First-principles data

crystal, space group, method, result
Fe3Ga2Si2, I4/mmm, r2SCAN meta-GGA, formation energy -0.04 eV/atom
β-sodium gallate, -, HSE06 hybrid DFT, calculated band gap 4.69 eV